DFT results

the Sc + In system (two neutral atoms in free space) (most stable electronic state found, E = 0 for the dissociated atoms) was studied in scalar-relativistic MP2 (remark: not checked against measurements), where its interaction energy (1.3 Å apart) equals 47.57 eV, its interaction energy (1.4 Å apart) equals 32.27 eV, its interaction energy (1.5 Å apart) equals 21.87 eV, its interaction energy (1.6 Å apart) equals 14.84 eV, its interaction energy (1.8 Å apart) equals 6.823 eV and its interaction energy (2.2 Å apart) equals 1.232 eV.